Simulation summary

PBE0-D3(BJ)//ωB97X-D3(BJ) gives the gas-phase dissociative electron attachment e⁻ + Hf(MeCp)(NMe2)3 → Hf(NMe2)3⁻ + MeCp (remark: not checked against measurements) a 0 K thermochemical limit for the reaction of 4.06 eV. PBE0-D3(BJ)//ωB97X-D3(BJ) predicts that the gas-phase dissociative ionization e⁻ + Hf(vinyl)4 → Hf(vinyl)3 + C2H3⁺ + 2 e⁻ (remark: not checked against measurements) has a 0 K thermochemical limit for the reaction of 12.27 eV. scalar-relativistic r2SCAN predicts that an isolated pair of neutral Kr and Zr atoms (lowest electronic state found, relative to the separate atoms) (remark: not checked against measurements) has a V(r = 0.7 Å) of 708.2 eV, a V(r = 0.8 Å) of 446.9 eV and a V(r = 0.9 Å) of 293.5 eV. r2SCAN with HSE06 band edges gives a ruthenium interstitial defect (Ruᵢ) in polar orthorhombic HfO₂ in Pca2₁ (remark: a lower state may be missing; less sure for a partly filled d or f shell; an unsure finite-size correction; the host's gap may be too narrow) an ε(4+/3+) − E_v of 0.97 eV and an E_c − ε(4+/3+) of 5.12 eV.